First-principles data

With DFT (PBEsol), we obtain for a neutral Fe vacancy defect (next to 2 Fe, 6 Ni and 4 Pt) in Ni5Pt3Fe4 (Pm) (24-atom cell, from the pure elements) a ΔEf of 1.65 eV.
With DFT (PBEsol), we obtain for a neutral Al-on-Co antisite in CoAl3 (P42/mnm) (32-atom cell, Al-rich) a ΔEf of 1.86 eV.